a-InGaZnO4 (cooling rate 270 K/ps), In atom (bonded to 6 O at 2.07 to 2.32 Å), pristine structure from quench run 2 by HSE06 on r2SCAN geometries (remark: such values missed their lab check, which had only other elements; a learned potential made the glass; the sign means little, as η is near 1) → indium-115 quadrupolar coupling C_Q 291 MHz